First-principles data

When a neutral rhodium-site vacancy (V_Rh) in Rh2Cu (space group P-3m1, trigonal) (27-atom cell, Rh-rich) is calculated with MACE-MPA-0 (machine-learned potential), the defect formation enthalpy ΔHf is 1.46 eV.

When a neutral indium-on-rhodium antisite (In_Rh) in IrRhIn2 (space group P4/mmm, tetragonal) (32-atom cell, from the pure elements) is calculated with GGA-PBEsol, the defect formation enthalpy ΔHf is 2.44 eV.

We ran r²SCAN on a neutral silicon-site vacancy (V_Si) (10-fold site) in HfTi3C2Si2 (space group Pm, monoclinic) (32-atom cell, from the pure elements) and found that its defect formation enthalpy ΔHf is 0.88 eV.

When a neutral H interstitial in Hf2NbAl (space group Cmcm) (32-atom cell, from the pure elements) is calculated with HSE (remark: doubtful: it includes the strain energy of another functional's geometry), the defect formation enthalpy ΔHf is -0.15 eV.

We ran GGA-PBEsol on the neutral hydrogen interstitial (H_i) in SrAu2In (space group P63/mmc, hexagonal) (32-atom cell, from the pure elements) and found that its defect formation enthalpy ΔHf is -0.09 eV.

We ran r2SCAN-L on a neutral Se interstitial in Se (space group P212121) (32-atom cell, from the pure elements) (remark: doubtful: it includes the strain energy of another functional's geometry) and found that its defect formation enthalpy ΔHf is 0.33 eV.

When a neutral potassium-site vacancy (V_K) (site 1 of 2) in RbK2LaI6 (space group R3, rhombohedral) (30-atom cell, from the pure elements) is calculated with r2SCAN+D4 (remark: doubtful: it includes the strain energy of another functional's geometry), the defect formation enthalpy ΔHf is 4.72 eV.

When a neutral titanium-on-zirconium antisite (Ti_Zr) (site 1 of 2) in MgZrTiO5 (space group Cm, monoclinic) (48-atom cell, from the pure elements) is calculated with r²SCAN, the defect formation enthalpy ΔHf is 0.75 eV.

We ran PET-OMAD-S (machine-learned potential) on a neutral N interstitial in TiNbW2N4 (space group Amm2) (24-atom cell, from the pure elements) and found that its defect formation enthalpy ΔHf is 3.43 eV.

When a neutral lanthanum-site vacancy (V_La) (next to 2 Ge and 1 In) in La4InGe (space group P21/m, monoclinic) (24-atom cell, from the pure elements) is calculated with GGA-PBEsol, the defect formation enthalpy ΔHf is 0.81 eV.

We ran r2SCAN+SOC on a neutral phosphorus-site vacancy (V_P) (site 2 of 4) in TaNb5P6 (space group C2, monoclinic) (36-atom cell, from the pure elements) (remark: doubtful: it includes the strain energy of another functional's geometry) and found that its defect formation enthalpy ΔHf is 4.26 eV.

We ran TM on a neutral gallium-on-zirconium antisite (Ga_Zr) (9-fold site) in Zr2Cu2Ga3 (space group P21/m, monoclinic) (28-atom cell, from the pure elements) (remark: doubtful: it includes the strain energy of another functional's geometry) and found that its defect formation enthalpy ΔHf is 3.01 eV.

When a neutral Sn-on-Ge antisite in SnGe4SiN8 (space group F-43m) (28-atom cell, from the pure elements) is calculated with HSE (remark: doubtful: it includes the strain energy of another functional's geometry), the defect formation enthalpy ΔHf is 1.10 eV.

We ran GGA-PBEsol on a neutral Te-on-In antisite in CuInTe2 (space group R3m) (28-atom cell, from the pure elements) and found that its defect formation enthalpy ΔHf is 1.52 eV.

When a neutral sulfur-site vacancy (V_S) (site 5 of 5) in Cd6HgS5Se2 (space group R3m, rhombohedral) (42-atom cell, from the pure elements) is calculated with r²SCAN, the defect formation enthalpy ΔHf is 3.07 eV.

We ran r²SCAN on the neutral boron interstitial (B_i) in In3Sn (space group P4/mmm, tetragonal) (32-atom cell, In-rich) (remark: doubtful) and found that its defect formation enthalpy ΔHf is 2.06 eV.

We ran PET-OMAD-S (machine-learned potential) on a neutral C vacancy (site 1 of 4) in Hf2Ti6C5 (space group Cm) (26-atom cell, from the pure elements) and found that its defect formation enthalpy ΔHf is 2.76 eV.

When a neutral tungsten-site vacancy (V_W) (site 2 of 2) in NbW3Si8 (space group P4/mmm, tetragonal) (48-atom cell, from the pure elements) is calculated with HSE (remark: doubtful: it includes the strain energy of another functional's geometry), the defect formation enthalpy ΔHf is 4.12 eV.

When a neutral Se-on-Zr antisite (next to 1 S, 4 Se and 1 Te) in a sheet of Zr3S2Se3Te (27-atom cell, from the pure elements) is calculated with vdW-DF3-opt2 (remark: doubtful: it includes the strain energy of another functional's geometry), the defect formation enthalpy ΔHf is 4.81 eV.

When a neutral calcium-site vacancy (V_Ca) in Ca3InN3 (space group P63/m, hexagonal) (28-atom cell, from the pure elements) is calculated with PBEsol+D3(BJ) (remark: doubtful: it includes the strain energy of another functional's geometry), the defect formation enthalpy ΔHf is 5.37 eV.

We ran GGA-PBEsol on a neutral phosphorus-site vacancy (V_P) (next to 3 Ga and 1 In) in In2Ga3P2Sb3 (space group Cm, monoclinic) (30-atom cell, from the pure elements) (remark: doubtful) and found that its defect formation enthalpy ΔHf is 1.93 eV.

We ran GGA-PBEsol on a neutral boron-site vacancy (V_B) in YB (space group R-3m, rhombohedral) (28-atom cell, B-rich) and found that its defect formation enthalpy ΔHf is 2.61 eV.

When a neutral carbon-site vacancy (V_C) (next to 3 Al and 3 Ti) in Al4Ti3C6 (space group R-3m, rhombohedral) (52-atom cell, from the pure elements) is calculated with PET-OMAD-S (machine-learned potential), the defect formation enthalpy ΔHf is 0.54 eV.

We ran r²SCAN on a neutral yttrium-site vacancy (V_Y) (next to 3 Mg, 12 Rh and 1 Y) in MgY3Rh8 (space group Cm, monoclinic) (36-atom cell, from the pure elements) and found that its defect formation enthalpy ΔHf is 3.72 eV.

When a neutral B interstitial in WRh7 (space group Fm-3m) (32-atom cell, Rh-rich) is calculated with BLYP (remark: doubtful: it includes the strain energy of another functional's geometry), the defect formation enthalpy ΔHf is 1.07 eV.

When a neutral barium-site vacancy (V_Ba) in Ba2SrPd9 (space group C2/m, monoclinic) (36-atom cell, from the pure elements) is calculated with PET-MAD-S 1.6 (machine-learned potential), the defect formation enthalpy ΔHf is 3.16 eV.

When a neutral ruthenium-on-platinum antisite (Ru_Pt) (site 1 of 5) in RuPt14Pd (space group P4/mmm, tetragonal) (32-atom cell, from the pure elements) is calculated with HSE (remark: doubtful: it includes the strain energy of another functional's geometry), the defect formation enthalpy ΔHf is 0.12 eV.

We ran GGA-PBEsol on a neutral Mg vacancy in Mg2NiIn8 (space group P4/mmm) (33-atom cell, from the pure elements) and found that its defect formation enthalpy ΔHf is 0.38 eV.

When a neutral Al vacancy (8-fold site) in Rh3CoAl4 (space group P4/mmm) (32-atom cell, from the pure elements) is calculated with GGA-PBEsol, the defect formation enthalpy ΔHf is 2.82 eV.

We ran r²SCAN on a neutral barium-site vacancy (V_Ba) in BaZnOS (space group Pca21, orthorhombic) (32-atom cell, from the pure elements) and found that its defect formation enthalpy ΔHf is 7.51 eV.

We ran SevenNet-0 (machine-learned potential) on a neutral V vacancy (next to 8 V) in V2Ru (space group P-3m1) (36-atom cell, V-rich) and found that its defect formation enthalpy ΔHf is 1.66 eV.

When the neutral oxygen interstitial (O_i) in Ca2La4As3N2 (space group I4/mmm, tetragonal) (33-atom cell, from the pure elements) is calculated with r²SCAN, the defect formation enthalpy ΔHf is -3.35 eV.